DFT results

tetragonal KIn4I5 (potassium indium iodide) (I4/m, no. 87) was studied in HSE06, where its calculated least direct gap equals 2.06 eV, its calculated band gap with spin-orbit coupling equals 2.00 eV and its calculated least direct gap with spin-orbit coupling equals 2.00 eV.